Simulation summary

Hf2Ge [I4/mcm] by Ziman's formula (on r2SCAN's electron-phonon coupling, with PBEsol's spin-orbit correction) -> rise of the phonon-limited resistivity with temperature at 300 K in r2SCAN, with any correction for spin-orbit coupling 0.355 % per K
Ba7W4O19 [C2/m] by G0W0@r2SCAN -> electrons' onset of fast impact ionisation by G0W0 9.68 eV, calculated band gap by G0W0, as the ionisation rates use it 4.75 eV, holes' onset of fast impact ionisation by G0W0 9.9 eV, lifetime of electrons 15 eV above the conduction bottom by G0W0 1.40 fs
CrNi9Al2 [P4/mmm] by r2SCAN -> volume 10.9 Å³/atom
Rb2MgTe2 [Ibam] by AMSET without the carriers' screening of phonons (r2SCAN's bands fitted to HSE06's, with spin-orbit coupling) -> share of polar phonons in the pure crystal's scattering of electrons at 300 K 99 %, ratio of the best axis's peak power factor with electrons at 300 K by AMSET to the worst axis's at that doping 1.2, peak power factor with electrons at 300 K by AMSET along the best axis 1.3 μW/(cm K²), conductivity with 10¹⁹ electrons per cm³ at 300 K by AMSET 58 S/cm, mobility with 10¹⁹ electrons per cm³ at 300 K by AMSET 36 cm²/(V s)
Li6MgIn2 [Pnnm] by r2SCAN, from the Fermi surface -> mean plasma frequency 4.77 eV
BaNiF4 [Cmc21] by Boltzmann equation in r2SCAN+U (remark: without scattering by spins) -> ratio of the best direction's lattice thermal conductivity to the worst's at 300 K by the Boltzmann equation in r2SCAN+U 1.56, lattice thermal conductivity in its worst direction at 300 K by the Boltzmann equation in r2SCAN+U 1.13 W/(m K), mean lattice thermal conductivity at 300 K by the Boltzmann equation in r2SCAN+U 1.50 W/(m K), mean lattice thermal conductivity in r2SCAN+U at 300 K in grains of 20 nm 0.955 W/(m K)
RuTeSe [P2_13] by HSE06 -> calculated least direct gap 1.37 eV
Ba2Sc2O5 [Pbam] by Boltzmann equation in r2SCAN -> share of the lattice thermal conductivity that is tunnelling between modes at 300 K by the Boltzmann equation in r2SCAN 10.80 %, ratio of the best direction's lattice thermal conductivity to the worst's at 300 K by the Boltzmann equation in r2SCAN 1.24, lattice thermal conductivity in r2SCAN at 300 K in the worst direction 3.85 W/(m K), mean width of the phonons, as a share of their frequency, at 300 K by the Boltzmann equation in r2SCAN 2.46 %, mean lattice thermal conductivity at 300 K by the Boltzmann equation in r2SCAN 4.19 W/(m K)
SnGeO4 [Cmmm], (010) surface by r2SCAN -> surface energy 1.32 J/m2
NaFe4Sb12 [Im-3] by r2SCAN -> largest atomic moment 1.64 μB, magnetisation 0.00 T, size of the spin polarisation at Fermi level 0.00 %, lead of parallel spins over the best other order -48 meV per magnetic atom; vs experiment: ordered moment 0.6 μB (filled skutterudite, powder, for Fe, 2 K, neutron diffraction)
orthorhombic Y2TiO5 by Boltzmann equation in the hybrid HSE06 -> share of the lattice thermal conductivity that is tunnelling between modes at 300 K by the Boltzmann equation in HSE06 8.22 %, ratio of the best direction's lattice thermal conductivity to the worst's at 300 K by the Boltzmann equation in HSE06 1.69, lattice thermal conductivity in its worst direction at 300 K by the Boltzmann equation in HSE06 5.77 W/(m K), mean width of the phonons, as a share of their frequency, at 300 K by the Boltzmann equation in HSE06 2.11 %, mean lattice thermal conductivity at 300 K by the Boltzmann equation in HSE06 7.26 W/(m K), mean lattice thermal conductivity in HSE06 at 300 K in grains of 20 nm 2.9 W/(m K)
Y3HfN4 [Cmmm] by G0W0@r2SCAN -> lifetime of electrons at 2 eV by G0W0 6.8 fs, inelastic mean free path of electrons at 2 eV by G0W0 5.3 nm, inelastic mean free path of electrons at 5 eV by G0W0 1.3 nm
ZnAl10O16 [R3m] by HSE06 -> lattice thermal conductivity in its best direction at 300 K by the Boltzmann equation in HSE06 21.64 W/(m K), rise in the lattice thermal conductivity in HSE06 at 300 K with one isotope of each element 2.56 %
Sr2ZnSi3 [Fmmm] by r2SCAN -> net magnetic moment 0.00 μB/atom
Y5Ge2Sb2 [Cmce] by r2SCAN -> formation energy -1.15 eV/atom
HfZr3C4 [Pm-3m] by r2SCAN -> shear modulus 177 GPa, Young's modulus 425 GPa
HoCd3Pb (010) surface [Cmmm] by r2SCAN -> work function 3.88 eV
Sn3GeO5 [P2_1] by r2SCAN -> volume 16.5 Å³/atom
scheelite-type BaMoO4 [I41/a] by B3LYP -> net magnetic moment 0.00 μB/atom
Ti6Ni7 [I4/mmm] by r2SCAN -> volume 13.1 Å³/atom
Sc3InS6 [R3] by Boltzmann equation in r2SCAN -> share of the lattice thermal conductivity that is tunnelling between modes at 300 K by the Boltzmann equation in r2SCAN 10.04 %, ratio of the best direction's lattice thermal conductivity to the worst's at 300 K by the Boltzmann equation in r2SCAN 1.14, lattice thermal conductivity in r2SCAN at 300 K in the worst direction 2.75 W/(m K), mean width of the phonons, as a share of their frequency, at 300 K by the Boltzmann equation in r2SCAN 2.32 %, mean lattice thermal conductivity at 300 K by the Boltzmann equation in r2SCAN 2.88 W/(m K)
Sc3Zr3N4 [C2/m] by linear response in r2SCAN -> electron-phonon coupling λ 0.48
Mn11Pd21 [P4/mmm] by r2SCAN -> volume 14.8 Å³/atom
FePtO4 [Cmmm] by r2SCAN+U -> shear modulus 84 GPa, Young's modulus 220 GPa